Simulation summary

| compound | symmetry | case | functional | remark | surface energy per unit area [J m⁻²] | experimental value |
|---|---|---|---|---|---|---|
| orthorhombic In2GaN3(100) surface | Cmc21 | thickness t = 15.6 Å | PBE | - | 1.4 | - |
| orthorhombic ZnSiN2 | Pna21 | (100) surface, 5.2 Å film | LDA | doubtful: it includes the strain energy of another functional's geometry | 2.2 | - |
| hexagonal tungsten mononitride(11-20) surface | P-6m2 | thickness t = 10.0 Å | PBE | - | 1.7 | - |
| orthorhombic Sc2AlN3(100) surface | Cmc21 | thickness t = 16.0 Å | PBEsol | - | 1.6 | - |
| GeSc2SeTe3 | Imm2 | (010) surface, 8.8 Å film | PBE | - | 0.3 | - |
| chalcopyrite CuGaSe2 | I-42d | (110) surface, 6.0 Å film | PBEsol+U | doubtful: it includes the strain energy of another functional's geometry | 0.4 | - |
| hcp elemental cadmium(10-10) surface | P63/mmc | thickness t = 15.2 Å | PBE | doubtful: it includes the strain energy of another functional's geometry | 0.2 | Cd (phase not stated): mean surface energy = 0.67 J/m² (573 K) |
| monoclinic Cu2InAlO4(010) surface | C2/m | thickness t = 4.6 Å | vdW-DF-C09 | doubtful: it includes the strain energy of another functional's geometry | 1.4 | - |
| corundum-type gallium sesquioxide(0001) surface | - | thickness t = 9.0 Å | PBEsol | - | 1.1 | - |
| BaSb2 | C2/m | (010) surface, 10.3 Å film | PBEsol | doubtful: it includes the strain energy of another functional's geometry | 0.4 | - |
| trigonal TaWN2(11-20) surface | P3m1 | thickness t = 7.7 Å | PBE | - | 1.2 | - |
| Re2RuPtSi2 | Pmn21 | (100) surface, 3.9 Å film | PBEsol | - | 2.4 | - |
| rhombohedral CaSiGe(11-20) surface | R3m | thickness t = 5.8 Å | PBEsol | - | 0.9 | - |
| rhombohedral lanthanum gallium oxide(11-20) surface | - | thickness t = 5.6 Å | RPBE | doubtful: it includes the strain energy of another functional's geometry | 0.8 | - |
| Ga5As4Sb | R3m | (11-20) surface, 4.1 Å film | PBEsol | - | 0.5 | - |
| TiTe2 | Fd-3m | (001) surface, 10.8 Å film | PBEsol | - | 0.4 | - |
| trigonal In2AsSb(11-20) surface | P3m1 | thickness t = 8.9 Å | r2SCAN | - | 0.4 | - |
| C54 titanium digermanide(100) surface | - | thickness t = 5.0 Å | PBEsol | - | 1.6 | - |
| MoSi2-type AlAu2(001) surface | - | thickness t = 13.1 Å | EAM (force field) | - | 1.4 | - |
| trigonal CV2(11-20) surface | P-3m1 | thickness t = 7.2 Å | LDA | doubtful: it includes the strain energy of another functional's geometry | 3.9 | - |
| double perovskite LiBa2ReO6 | Fm-3m | (110) surface, 5.7 Å film | MACE-MPA-0+D3(BJ) (machine-learned potential) | - | 0.9 | - |
| tetragonal Co2FeAl(110) surface | P4/mmm | thickness t = 6.1 Å | EAM (force field) | - | 1.7 | - |
| Ca3Hg2 | P4/mbm | (100) surface, 16.7 Å film | PET-OMAD-S (machine-learned potential) | - | 0.7 | - |
| trigonal AlB2P3(11-20) surface | P3m1 | thickness t = 5.1 Å | PET-OMAD-S+D3(BJ) (machine-learned potential) | - | 1.6 | - |
| alpha-Sr2VO4(001) surface | - | thickness t = 6.3 Å | SevenNet-0 (machine-learned potential) | - | 0.6 | - |
| InGaN2 | Pmc21 | (010) surface, 17.5 Å film | MACE-MPA-0+D3(BJ) (machine-learned potential) | - | 1.7 | - |
| rhombohedral ReRu(10-10) surface | R-3m | thickness t = 6.3 Å | LDA (VWN) | doubtful: it includes the strain energy of another functional's geometry | 3.6 | - |
| Ga3PAs2 | Pmn21 | (100) surface, 5.9 Å film | WC | doubtful: it includes the strain energy of another functional's geometry | 0.8 | - |
| rhombohedral MgZnO2(10-10) surface | R-3m | thickness t = 4.4 Å | PBE | - | 1.7 | - |
| orthorhombic TaW(010) surface | Imma | thickness t = 4.6 Å | EAM (force field) | - | 2.2 | - |
| rhombohedral ScAlN2(11-20) surface | R-3m | thickness t = 6.1 Å | LDA | doubtful: it includes the strain energy of another functional's geometry | 2.9 | - |
| monoclinic PtNi6(100) surface | C2/m | thickness t = 10.0 Å | MEAM (force field) | - | 1.7 | - |